Formula	Space group	System	Functional	Remark	Formation enthalpy [eV]
Ca2FeSbO6	P21/c	neutral Fe vacancy, 40-atom cell, from the pure elements	r²SCAN	not the ground state	7.10
BaCaZn2Ga2	P-3m1, no. 164	neutral Zn-site vacancy (V_Zn), 24-atom simulation cell, with respect to the elemental phases	HSE	doubtful: it includes the strain energy of another functional's geometry	1.24
ZrPtS3Te	P3m1, no. 156	neutral Te-site vacancy (V_Te), 24-atom simulation cell, with respect to the elemental phases	N12	doubtful: it includes the strain energy of another functional's geometry	1.58
InGa5As3Sb3	Pmm2, no. 25	neutral Sb-site vacancy (V_Sb) (site 3 of 3), 24-atom simulation cell, with respect to the elemental phases	r²SCAN	-	2.90
NpAsS	P4/nmm, no. 129	neutral S antisite on the As site (S_As), 24-atom simulation cell, with respect to the elemental phases	r²SCAN	doubtful: it includes the strain energy of another functional's geometry	-0.31
InGaP2	R3m, no. 160	neutral P-site vacancy (V_P) (site 7 of 8), 48-atom simulation cell, with respect to the elemental phases	GGA-PBEsol	-	3.03
Ga6AlAs4Sb3	Cm, no. 8	neutral As-site vacancy (V_As) (site 1 of 4), 42-atom simulation cell, with respect to the elemental phases	r²SCAN	-	3.04
Ba2SrPd4Sn3	P-4m2, no. 115	neutral Sn-site vacancy (V_Sn) (5-fold site), 30-atom simulation cell, with respect to the elemental phases	GGA-PBEsol	-	2.53